Computed values

- orthorhombic Sr₃Ni₂P₃ (strontium nickel phosphide) in Cmcm: r²SCAN states at the Fermi level 0.29 per eV per atom
- HfPdZn in P-62m: r²SCAN states at the Fermi level 0.54 per eV per atom
- orthorhombic intermetallic SrNi₂Cu₃ in Cmcm: r²SCAN states at the Fermi level 0.69 per eV per atom
- orthorhombic intermetallic UNiRuPt in Pmmm: r²SCAN states at the Fermi level 0.85 per eV per atom
- tetragonal Zr₂CoPdCu₂In₂ in P4̄m2: r²SCAN states at the Fermi level 0.32 per eV per atom
- trigonal intermetallic ScMgAu₂Zn₂ in P3̄m1: r²SCAN states at the Fermi level 0.46 per eV per atom
- orthorhombic intermetallic Zr₄PdAg in Cmmm: r²SCAN states at the Fermi level 0.40 per eV per atom
- rhombohedral La₂Co₇: r²SCAN states at the Fermi level 0.90 per eV per atom
- Cu2CoTe3 in C2/m: r²SCAN states at the Fermi level 0.38 per eV per atom
- cubic Ho₃Os₄Si₁₃ (holmium osmium silicide) in Pm3̄n: r²SCAN states at the Fermi level 0.27 per eV per atom
- La2NiPd3Ga4 in P-4m2: r²SCAN states at the Fermi level 0.63 per eV per atom
- cubic intermetallic MgTiNiZn in F4̄3m: r²SCAN states at the Fermi level 0.58 per eV per atom
- monoclinic intermetallic Mo₃CrRh₆ in P2₁/m: r²SCAN states at the Fermi level 0.68 per eV per atom
- monoclinic Ca₄Y₃S₈ (calcium yttrium sulfide) in C2/m: r²SCAN states at the Fermi level 0.16 per eV per atom
- rhombohedral intermetallic Ni₃Zn₂Ga₂ in R3̄m: r²SCAN states at the Fermi level 0.28 per eV per atom
- orthorhombic intermetallic Pd₃Pt₂Au₃ in Immm: r²SCAN states at the Fermi level 1.01 per eV per atom
- orthorhombic Ca₃Mg₄Si₄ (calcium magnesium silicide) in Immm: r²SCAN states at the Fermi level 0.11 per eV per atom
- hexagonal Zr₆PdGe₂ (zirconium palladium germanide) in P6̄2m: r²SCAN states at the Fermi level 0.87 per eV per atom
- Nb2Pd9Zn in P4/mmm: r²SCAN states at the Fermi level 0.22 per eV per atom
- tetragonal Sr₂Pt₃GeSi₄ in P4̄m2: r²SCAN states at the Fermi level 0.38 per eV per atom
- orthorhombic intermetallic LaCuGa₂ in Cmcm: r²SCAN states at the Fermi level 0.31 per eV per atom
- monoclinic Li₂CrUSe₄ (lithium chromium uranium selenide) in P2/m: r²SCAN states at the Fermi level 0.25 per eV per atom
- calcium-intercalated graphite (CaC₆): r²SCAN states at the Fermi level 0.20 per eV per atom
- rhombohedral Fr₂CaZn₃F₁₂ (francium calcium zinc fluoride) in R3̄m: r²SCAN states at the Fermi level 0.28 per eV per atom